| compound | symmetry | functional | result |
|---|---|---|---|
| Mg4Al3 | C2/m | r²SCAN | Drude plasma energy ħΩ_p 7.94 eV; root-mean-square Fermi velocity 11.2 ×10⁵ m/s; ρ0 × λ 9.22 ×10⁻¹⁶ Ω m²; minimum unscreened plasma frequency 7.15 eV; ωp,max 8.59 eV; ρ × λ (best axis) 8.15 ×10⁻¹⁶ Ω m² |
| AgCa₃Sn | Cmcm, No. 63 | r²SCAN | Drude plasma energy ħΩ_p 2.82 eV; root-mean-square Fermi velocity 4.94 ×10⁵ m/s; ρ0 × λ 33.2 ×10⁻¹⁶ Ω m²; minimum unscreened plasma frequency 2.21 eV; ωp,max 3.63 eV; ρ × λ (best axis) 21.5 ×10⁻¹⁶ Ω m² |
| AlMg₃Y₄ | R3̄m, No. 166 | r²SCAN | Drude plasma energy ħΩ_p 2.79 eV; root-mean-square Fermi velocity 3.04 ×10⁵ m/s; ρ0 × λ 20.2 ×10⁻¹⁶ Ω m²; minimum unscreened plasma frequency 2.52 eV; ωp,max 2.91 eV; ρ × λ (best axis) 18.5 ×10⁻¹⁶ Ω m² |
| Ga₂Ni | Fm3̄m, No. 225 | r²SCAN | Drude plasma energy ħΩ_p 8.56 eV; root-mean-square Fermi velocity 10.4 ×10⁵ m/s; ρ0 × λ 7.04 ×10⁻¹⁶ Ω m² |
| Ca2Ni3PdSb4 | P-4m2 | r²SCAN | Drude plasma energy ħΩ_p 4.01 eV; root-mean-square Fermi velocity 4.91 ×10⁵ m/s; ρ0 × λ 16.4 ×10⁻¹⁶ Ω m²; minimum unscreened plasma frequency 3.54 eV; ωp,max 4.23 eV; ρ × λ (best axis) 14.6 ×10⁻¹⁶ Ω m² |
| PSbSe₂Y₄ | P2/m, No. 10 | r²SCAN+rVV10 | Drude plasma energy ħΩ_p 4.12 eV; root-mean-square Fermi velocity 6.64 ×10⁵ m/s; ρ0 × λ 20.2 ×10⁻¹⁶ Ω m²; minimum unscreened plasma frequency 3.76 eV; ωp,max 4.32 eV; ρ × λ (best axis) 18.5 ×10⁻¹⁶ Ω m² |
| Hf₂Pt₅Ru | Pbam, No. 55 | r²SCAN | Drude plasma energy ħΩ_p 3.48 eV; root-mean-square Fermi velocity 3.61 ×10⁵ m/s; ρ0 × λ 16.6 ×10⁻¹⁶ Ω m²; minimum unscreened plasma frequency 3.29 eV; ωp,max 3.68 eV; ρ × λ (best axis) 15.8 ×10⁻¹⁶ Ω m² |
| As₈Fe₃Pd | P2/m, No. 10 | r²SCAN | Drude plasma energy ħΩ_p 2.49 eV; root-mean-square Fermi velocity 4.19 ×10⁵ m/s; ρ0 × λ 34.8 ×10⁻¹⁶ Ω m²; minimum unscreened plasma frequency 1.25 eV; ωp,max 3.88 eV; ρ × λ (best axis) 14.4 ×10⁻¹⁶ Ω m² |